First-principles data

Crystal  System  Functional  Remark  Quadrupole coupling C_Q of ¹⁷O [MHz]
amorphous indium gallium zinc oxide with an atomic ratio of In:Ga:Zn = 5:1:6  O atom (bonded to 2 Ga and 1 Zn; to 2 In and 2 Ga without the defect; 1.59 Å from the defect) at interstitial H (charge -1; as a hydroxyl; nearest metals In at 2.6 Å, In at 2.6 Å, In at 2.6 Å, Ga at 2.7 Å and Zn at 2.9 Å)  HSE06 on r2SCAN geometries  such values missed their lab check; a learned potential made the glass; it may ionize in a larger cell; metals trap two of the electrons, and in HSE06 such forms are almost never as stable as charge +1; includes a lasting rearrangement of the glass  -3.44